Simulation summary

compound; symmetry; system; theory; remark; result
ordered Ge0.4Si0.6; R3m, rhombohedral; -; DFT-PBEsol; -; "lowest optical phonon at the zone centre (negative if imaginary) 58.47 cm⁻¹; mean lattice thermal conductivity at 300 K 63.14 W/(m K); lattice thermal conductivity across the c axis at 300 K 70.51 W/(m K); lattice thermal conductivity along the c axis at 300 K 48.38 W/(m K); mean lattice thermal conductivity at 300 K with a single isotope of each element 73.66 W/(m K)"
LaLuO3; P-6m2; -; DFT (LDA); doubtful: it includes the strain energy of another functional's geometry; formation energy -3.57 eV per atom
Ti6HfV2In3; Cmmm, orthorhombic; -; DFT (LDA); -; density of states within about 0.4 eV of the Fermi level 1.252 states/eV per atom
ordered Ba0.5Sr0.5Y2O4; F-43m, cubic; -; WC; doubtful: it includes the strain energy of another functional's geometry; energy of mixing from BaY2O4 and SrY2O4 in the Fd-3m structure 2.728 meV/atom
LiSnP; P6_3mc, hexagonal; -; DFT-PBEsol; without LO-TO splitting; highest zone-center phonon frequency 298 cm⁻¹
AlBiO3; C2/m, monoclinic; biaxially strained by +2% in the (001) plane; DFT-HSE06; without LO-TO splitting; highest zone-center phonon frequency 654 cm⁻¹
LaAuN; P4/nmm, tetragonal; -; DFT-r2SCAN; -; formation energy -1.02 eV per atom
Pd2NiSn4; R-3m, rhombohedral; -; MACE-MPA-0 (machine-learned potential); -; bulk modulus 84 GPa
SrLa2Al2; Cmmm, orthorhombic; -; PET-MAD-S 1.6 (machine-learned potential); -; lowest optical phonon at the zone centre (negative if imaginary) 61.83 cm⁻¹
CsMgBeF5; P1, triclinic; -; DFT-r2SCAN; -; volume 18.2 Å³ per atom
SnPtS4; P-3m1, trigonal; -; OFR2; -; hole mass (harmonic mean over directions) 1.192 m_e
Ba2CdAs2; Cmc21; -; DFT-HSE06; -; calculated band gap 1.04 eV
Pt3GeSi2; Cm, monoclinic; fixed Pt3PdSi2 cell; DFT-r2SCAN; -; "mean distance to the nearest neighbour 2.433 Å; mean distance from the Ge site to its 4 nearest neighbours 2.501 Å"
Mg4NiRh; Cmmm, orthorhombic; biaxially strained by -2% in the (010) plane; DFT-PBEsol; -; density of states within about 0.2 eV of the Fermi level 0.400 states/eV per atom
ordered In0.5Al0.25Ga0.25S0.5Te0.25Se0.25; Pm, monoclinic; -; DD-RSH-CAM; -; calculated band gap 1.80 eV
ScHf2B6; P6/mmm, hexagonal; -; DFT (LDA); -; density of states within about 0.2 eV of the Fermi level 0.166 states/eV per atom
ScGa2AlSb4; C2/m, monoclinic; -; DFT-PBEsol; -; formation energy -0.15 eV per atom
Hf3TaRh2; P4/mmm, tetragonal; -; PET-MAD-S 1.6 (machine-learned potential); -; lowest optical phonon at the zone centre (negative if imaginary) 61.16 cm⁻¹
ScMn5; F-43m, cubic; -; PBEsol+DMFT; not the ground state; "largest lasting moment of a d shell in the paramagnet 3.846 μB; largest instantaneous moment of a d shell 3.937 μB"
ordered Ba0.5Ca0.5CuZn; P-3m1, trigonal; -; DFT-HSE06; -; volume 24.2 Å³ per atom
TiO2; Pna21; +2% uniaxial strain along [010], other dimensions held; DFT-r2SCAN; -; "energy relative to the unstrained cell 3.459 meV/atom; uniaxial stress, positive in tension 2.280 GPa"
ordered ZnAl0.75Ga0.25PO; P1, triclinic; -; DFT-PBEsol; -; mean electron effective mass 0.20 electron masses
In4NAs3; Amm2; -; DFT-PBEsol; -; volume 24.5 Å³ per atom
ordered Ge0.4Sn0.6; R3m, rhombohedral; biaxially strained by +4.5% in the (0001) plane; DFT-r2SCAN; -; "energy relative to the unstrained cell 39.72 meV/atom; mean in-plane stress, positive in tension 4.319 GPa"